DFT results

hexagonal AlTi2N (space group P63/mmc), Au diffusion by exchange with a vacancy, replacing aluminum, with an aluminum-site vacancy as its partner
functional: PBEsol on r²SCAN geometries
remark: the same calculation in r2SCAN missed its lab check
activation energy of diffusion at a fixed vacancy concentration: 0.77 eV

cubic ZrC (space group Fm-3m), Au diffusion by exchange with a vacancy, replacing zirconium, with a zirconium-site vacancy as its partner
functional: optB86b-vdW on r²SCAN geometries
remark: the same calculation in r2SCAN missed its lab check; an upper bound; a lower path may be missing
activation energy of diffusion at a fixed vacancy concentration: 2.10 eV

orthorhombic IrSi (space group Pnma), Cr diffusion by exchange with a vacancy, at an Ir lattice site with a paired Ir vacancy, cell axes ordered b < a < c
functional: PBEsol on r²SCAN geometries
remark: the same calculation in r2SCAN missed its lab check
activation energy of diffusion at a fixed vacancy concentration: 3.03 eV

orthorhombic TiSi2 (space group Cmcm), Ge diffusion by exchange with a vacancy, on the Si site, paired with a V_Si, axes a < c < b
functional: RPBE on r²SCAN geometries
remark: the same calculation in r2SCAN missed its lab check
activation energy of diffusion at a fixed vacancy concentration: 0.70 eV

cubic NiSi2 (space group Fm-3m), La diffusion by exchange with a vacancy, replacing silicon, with a silicon-site vacancy as its partner
functional: RPBE on r²SCAN geometries
remark: the same calculation in r2SCAN missed its lab check; an upper bound
activation energy of diffusion at a fixed vacancy concentration: -0.94 eV

WC (space group P-6m2), Ir migration by the vacancy mechanism, on C's site, paired with a vacancy of C
functional: RPBE on r²SCAN geometries
remark: the same calculation in r2SCAN missed its lab check
activation energy of diffusion at a fixed vacancy concentration: 2.48 eV

HfN (space group Fm-3m), La migration by the vacancy mechanism, on Hf's site, paired with a vacancy of Hf
functional: optB86b-vdW on r²SCAN geometries
remark: the same calculation in r2SCAN missed its lab check
activation energy of diffusion at a fixed vacancy concentration: 4.47 eV

hexagonal NbB2 (space group P6/mmm), Ta diffusion by exchange with a vacancy, replacing niobium, with a niobium-site vacancy as its partner
functional: PBEsol on r²SCAN geometries
remark: the same calculation in r2SCAN missed its lab check
activation energy of diffusion at a fixed vacancy concentration: 6.49 eV

hexagonal Pd2Si (space group P-62m), Ir diffusion by exchange with a vacancy, replacing palladium, with a palladium-site vacancy as its partner
functional: DFT-r2SCAN
remark: this method missed its lab check
activation energy of diffusion at a fixed vacancy concentration: 1.31 eV

tetragonal Al3Ru2 (space group I4/mmm), Mg diffusion by exchange with a vacancy, replacing aluminum, with an aluminum-site vacancy as its partner
functional: optB86b-vdW on r²SCAN geometries
remark: the same calculation in r2SCAN missed its lab check; an upper bound
activation energy of diffusion at a fixed vacancy concentration: 0.86 eV

cubic AlIr (space group Pm-3m), Li diffusion by exchange with a vacancy, replacing iridium, with an iridium-site vacancy as its partner
functional: DFT-r2SCAN
remark: this method missed its lab check; the ideal crystal is unstable in this method; may not be converged with the cell's size; an upper bound
activation energy of diffusion at a fixed vacancy concentration: 5.03 eV

hexagonal ZrB2 (space group P6/mmm), Zn diffusion by exchange with a vacancy, replacing zirconium, with a zirconium-site vacancy as its partner
functional: RPBE on r²SCAN geometries
remark: the same calculation in r2SCAN missed its lab check; may not be converged with the cell's size
activation energy of diffusion at a fixed vacancy concentration: 4.49 eV

hexagonal NbN (space group P-6m2), Sc diffusion by exchange with a vacancy, replacing niobium, with a niobium-site vacancy as its partner
functional: PBEsol on r²SCAN geometries
remark: the same calculation in r2SCAN missed its lab check
activation energy of diffusion at a fixed vacancy concentration: 2.67 eV

orthorhombic TiSi (space group Pnma), Ru diffusion by exchange with a vacancy, on the Ti site, paired with a V_Ti, axes b < c < a
functional: DFT-r2SCAN
remark: this method missed its lab check
activation energy of diffusion at a fixed vacancy concentration: 2.78 eV

HfC (space group Fm-3m), Sb migration by the vacancy mechanism, on Hf's site, paired with a vacancy of Hf
functional: RPBE on r²SCAN geometries
remark: the same calculation in r2SCAN missed its lab check; a lower path may be missing
activation energy of diffusion at a fixed vacancy concentration: 3.15 eV

cubic NbC (space group Fm-3m), Os diffusion by exchange with a vacancy, replacing niobium, with a niobium-site vacancy as its partner
functional: DFT-r2SCAN
remark: this method missed its lab check
activation energy of diffusion at a fixed vacancy concentration: 3.93 eV

cubic AlRu (space group Pm-3m), Cr diffusion by exchange with a vacancy, replacing ruthenium, with a ruthenium-site vacancy as its partner
functional: DFT-r2SCAN
remark: this method missed its lab check; an upper bound
activation energy of diffusion at a fixed vacancy concentration: 2.11 eV

tetragonal IrO2 (space group P42/mnm), Na diffusion by exchange with a vacancy, replacing iridium, with an iridium-site vacancy as its partner
functional: PBEsol on r²SCAN geometries
remark: the same calculation in r2SCAN missed its lab check; a structure wasn't relaxed in its final electronic state; a saddle isn't fully relaxed
activation energy of diffusion at a fixed vacancy concentration: 3.90 eV

tetragonal WSi2 (space group I4/mmm), Cd diffusion by exchange with a vacancy, replacing silicon, with a silicon-site vacancy as its partner
functional: PBEsol on r²SCAN geometries
remark: the same calculation in r2SCAN missed its lab check; may not be converged with the cell's size
activation energy of diffusion at a fixed vacancy concentration: 0.84 eV

V2AlC (space group P63/mmc), Re migration by the vacancy mechanism, on Al's site, paired with a vacancy of Al
functional: PBEsol on r²SCAN geometries
remark: the same calculation in r2SCAN missed its lab check
activation energy of diffusion at a fixed vacancy concentration: 1.45 eV

hexagonal MoC (space group P-6m2), Zn diffusion by exchange with a vacancy, replacing molybdenum, with a molybdenum-site vacancy as its partner
functional: optB86b-vdW on r²SCAN geometries
remark: the same calculation in r2SCAN missed its lab check
activation energy of diffusion at a fixed vacancy concentration: 2.32 eV

cubic Mo3Si (space group Pm-3n), In diffusion by exchange with a vacancy, replacing molybdenum, with a molybdenum-site vacancy as its partner
functional: RPBE on r²SCAN geometries
remark: the same calculation in r2SCAN missed its lab check; an upper bound
activation energy of diffusion at a fixed vacancy concentration: 1.64 eV

Ni2Al3 (space group P-3m1), Ag migration by the vacancy mechanism, on Al's site, paired with a vacancy of Al
functional: DFT-r2SCAN
remark: this method missed its lab check; an upper bound
activation energy of diffusion at a fixed vacancy concentration: 0.80 eV

trigonal V2N (space group P-31m), Ti diffusion by exchange with a vacancy, replacing vanadium, with a vanadium-site vacancy as its partner
functional: RPBE on r²SCAN geometries
remark: the same calculation in r2SCAN missed its lab check; a lower path may be missing
activation energy of diffusion at a fixed vacancy concentration: 2.45 eV

hexagonal TaN (space group P-6m2), Os diffusion by exchange with a vacancy, replacing tantalum, with a tantalum-site vacancy as its partner
functional: PBEsol on r²SCAN geometries
remark: the same calculation in r2SCAN missed its lab check
activation energy of diffusion at a fixed vacancy concentration: 2.67 eV

orthorhombic ZrSi2 (space group Cmcm), Bi diffusion by exchange with a vacancy, Si-site substitution with a V_Si partner, c < a < b setting
functional: DFT-r2SCAN
remark: this method missed its lab check
activation energy of diffusion at a fixed vacancy concentration: 0.68 eV

hexagonal VN (space group P-6m2), Zn diffusion by exchange with a vacancy, replacing vanadium, with a vanadium-site vacancy as its partner
functional: RPBE on r²SCAN geometries
remark: the same calculation in r2SCAN missed its lab check; a structure wasn't relaxed in its final electronic state
activation energy of diffusion at a fixed vacancy concentration: 2.00 eV

hexagonal AlTi2C (space group P63/mmc), Ca diffusion by exchange with a vacancy, replacing aluminum, with an aluminum-site vacancy as its partner
functional: PBEsol on r²SCAN geometries
remark: the same calculation in r2SCAN missed its lab check; a structure wasn't relaxed in its final electronic state
activation energy of diffusion at a fixed vacancy concentration: 0.80 eV

Ti2CN (space group I41/amd), Pd migration by the vacancy mechanism, an ordered alloy, on Ti's site, paired with a vacancy of Ti
functional: PBEsol on r²SCAN geometries
remark: the same calculation in r2SCAN missed its lab check
activation energy of diffusion at a fixed vacancy concentration: 3.58 eV

cubic Ni3Si (space group Pm-3m), La diffusion by exchange with a vacancy, replacing nickel, with a nickel-site vacancy as its partner
functional: DFT-r2SCAN
remark: this method missed its lab check; an upper bound
activation energy of diffusion at a fixed vacancy concentration: 0.08 eV

trigonal Ta2N (space group P-31m), Pt diffusion by exchange with a vacancy, replacing tantalum, with a tantalum-site vacancy as its partner
functional: PBEsol on r²SCAN geometries
remark: the same calculation in r2SCAN missed its lab check
activation energy of diffusion at a fixed vacancy concentration: 3.10 eV

Mo2C (space group Pbcn), Zn migration by the vacancy mechanism, on Mo's site, paired with a vacancy of Mo, axes a < c < b
functional: optB86b-vdW on r²SCAN geometries
remark: the same calculation in r2SCAN missed its lab check
activation energy of diffusion at a fixed vacancy concentration: 2.52 eV